Simulation summary

## FeRu4CoAl6 (space group Amm2, orthorhombic)
HSEsol results
remark: not the ground state
magnetization M: 0.31 μB per atom

## ordered Hf0.5Ti0.5VO4 (space group Cmmm, orthorhombic)
r2SCAN+rVV10 results
magnetization M: 0.17 μB per atom